Simulation summary

Task: estimate the a learned potential, on slabs that it relaxed and DFT didn't result for Co2 O7 Rb6 (P2₁/c).
Answer: mean surface energy of the equilibrium shape, from slabs that a learned potential relaxed and DFT didn't 0.41 J/m², share of the equilibrium shape on its main form of face, from slabs that a learned potential relaxed and DFT didn't 27 %, flatness of the equilibrium shape, from slabs that a learned potential relaxed and DFT didn't 1.18, elongation of the equilibrium shape, from slabs that a learned potential relaxed and DFT didn't 1.06 and sphericity of the equilibrium shape, from slabs that a learned potential relaxed and DFT didn't 0.93

Q: What does a learned potential, on slabs that it relaxed and DFT didn't give for K2TeSe2 (Cmc21)?
A: The mean surface energy of the equilibrium shape, from slabs that a learned potential relaxed and DFT didn't is 0.29 J/m², the share of the equilibrium shape on its main form of face, from slabs that a learned potential relaxed and DFT didn't is 33 %, the flatness of the equilibrium shape, from slabs that a learned potential relaxed and DFT didn't is 1.01, the elongation of the equilibrium shape, from slabs that a learned potential relaxed and DFT didn't is 1.01 and the sphericity of the equilibrium shape, from slabs that a learned potential relaxed and DFT didn't is 0.94.

Q: What does a learned potential, on slabs that it relaxed and DFT didn't give for Ni2VTe3 (P21/m)?
A: The mean surface energy of the equilibrium shape, from slabs that a learned potential relaxed and DFT didn't is 0.435 J/m², the share of the equilibrium shape on its main form of face, from slabs that a learned potential relaxed and DFT didn't is 54 %, the flatness of the equilibrium shape, from slabs that a learned potential relaxed and DFT didn't is 3.44, the elongation of the equilibrium shape, from slabs that a learned potential relaxed and DFT didn't is 1.12 and the sphericity of the equilibrium shape, from slabs that a learned potential relaxed and DFT didn't is 0.71.

Task: estimate the a learned potential, on slabs that it relaxed and DFT didn't result for Ca1 Ir2 O9 Sr3 (P2₁/c) (face: (1 0 0)).
Answer: mean surface energy of the equilibrium shape, from slabs that a learned potential relaxed and DFT didn't 1.35 J/m², share of the equilibrium shape on its main form of face, from slabs that a learned potential relaxed and DFT didn't 23 %, flatness of the equilibrium shape, from slabs that a learned potential relaxed and DFT didn't 1.067, elongation of the equilibrium shape, from slabs that a learned potential relaxed and DFT didn't 1.05, sphericity of the equilibrium shape, from slabs that a learned potential relaxed and DFT didn't 0.96 and share of the equilibrium shape on {100}, from slabs that a learned potential relaxed and DFT didn't 2 %

Task: estimate the a learned potential, on slabs that it relaxed and DFT didn't result for Hf2 O6 Ti1 (Pbcn).
Answer: mean surface energy of the equilibrium shape, from slabs that a learned potential relaxed and DFT didn't 1.54 J/m², share of the equilibrium shape on its main form of face, from slabs that a learned potential relaxed and DFT didn't 55 %, flatness of the equilibrium shape, from slabs that a learned potential relaxed and DFT didn't 1.06, elongation of the equilibrium shape, from slabs that a learned potential relaxed and DFT didn't 1.08 and sphericity of the equilibrium shape, from slabs that a learned potential relaxed and DFT didn't 0.94

Q: What does a learned potential, on slabs that it relaxed and DFT didn't give for Bi5 O12 Ru2 (C2/m) (face: (0 0 1))?
A: The mean surface energy of the equilibrium shape, from slabs that a learned potential relaxed and DFT didn't is 0.60 J/m², the share of the equilibrium shape on its main form of face, from slabs that a learned potential relaxed and DFT didn't is 18 %, the flatness of the equilibrium shape, from slabs that a learned potential relaxed and DFT didn't is 1.44, the elongation of the equilibrium shape, from slabs that a learned potential relaxed and DFT didn't is 1.08, the sphericity of the equilibrium shape, from slabs that a learned potential relaxed and DFT didn't is 0.92 and the share of the equilibrium shape on {001}, from slabs that a learned potential relaxed and DFT didn't is 15 %.

Task: estimate the a learned potential, on slabs that it relaxed and DFT didn't result for rhombohedral Fe-I boracite (Fe₃B₇O₁₃I).
Answer: mean surface energy of the equilibrium shape, from slabs that a learned potential relaxed and DFT didn't 1.20 J/m², share of the equilibrium shape on its main form of face, from slabs that a learned potential relaxed and DFT didn't 19 %, flatness of the equilibrium shape, from slabs that a learned potential relaxed and DFT didn't 1, elongation of the equilibrium shape, from slabs that a learned potential relaxed and DFT didn't 1 and sphericity of the equilibrium shape, from slabs that a learned potential relaxed and DFT didn't 0.968

Task: estimate the a learned potential, on slabs that it relaxed and DFT didn't result for Ca1 Lu2 O4 (Pnma).
Answer: mean surface energy of the equilibrium shape, from slabs that a learned potential relaxed and DFT didn't 1.45 J/m², share of the equilibrium shape on its main form of face, from slabs that a learned potential relaxed and DFT didn't 30 %, flatness of the equilibrium shape, from slabs that a learned potential relaxed and DFT didn't 1.08, elongation of the equilibrium shape, from slabs that a learned potential relaxed and DFT didn't 1.152 and sphericity of the equilibrium shape, from slabs that a learned potential relaxed and DFT didn't 0.93

Task: estimate the a learned potential, on slabs that it relaxed and DFT didn't result for Mn8 O29 Sr16 (P1).
Answer: mean surface energy of the equilibrium shape, from slabs that a learned potential relaxed and DFT didn't 1.00 J/m², share of the equilibrium shape on its main form of face, from slabs that a learned potential relaxed and DFT didn't 40 %, flatness of the equilibrium shape, from slabs that a learned potential relaxed and DFT didn't 1.3, elongation of the equilibrium shape, from slabs that a learned potential relaxed and DFT didn't 1.04 and sphericity of the equilibrium shape, from slabs that a learned potential relaxed and DFT didn't 0.85

Task: estimate the a learned potential, on slabs that it relaxed and DFT didn't result for palmierite-type strontium orthovanadate (face: (0 0 1)).
Answer: mean surface energy of the equilibrium shape, from slabs that a learned potential relaxed and DFT didn't 0.80 J/m², share of the equilibrium shape on its main form of face, from slabs that a learned potential relaxed and DFT didn't 48 %, flatness of the equilibrium shape, from slabs that a learned potential relaxed and DFT didn't 1.085, elongation of the equilibrium shape, from slabs that a learned potential relaxed and DFT didn't 1, sphericity of the equilibrium shape, from slabs that a learned potential relaxed and DFT didn't 0.94 and share of the equilibrium shape on {001}, from slabs that a learned potential relaxed and DFT didn't 3 %

Task: estimate the a learned potential, on slabs that it relaxed and DFT didn't result for Hf3 O8 Sn1 (P2).
Answer: mean surface energy of the equilibrium shape, from slabs that a learned potential relaxed and DFT didn't 1.74 J/m², share of the equilibrium shape on its main form of face, from slabs that a learned potential relaxed and DFT didn't 30 %, flatness of the equilibrium shape, from slabs that a learned potential relaxed and DFT didn't 1.1, elongation of the equilibrium shape, from slabs that a learned potential relaxed and DFT didn't 1.04 and sphericity of the equilibrium shape, from slabs that a learned potential relaxed and DFT didn't 0.94

Task: estimate the a learned potential, on slabs that it relaxed and DFT didn't result for Ti5Co2Zn4 (I4/mmm).
Answer: mean surface energy of the equilibrium shape, from slabs that a learned potential relaxed and DFT didn't 1.81 J/m², share of the equilibrium shape on its main form of face, from slabs that a learned potential relaxed and DFT didn't 31 %, flatness of the equilibrium shape, from slabs that a learned potential relaxed and DFT didn't 1.426, elongation of the equilibrium shape, from slabs that a learned potential relaxed and DFT didn't 1 and sphericity of the equilibrium shape, from slabs that a learned potential relaxed and DFT didn't 0.91